Ga8BiAs7 (F-43m) / HSE / computed energy gap: 0.53 eV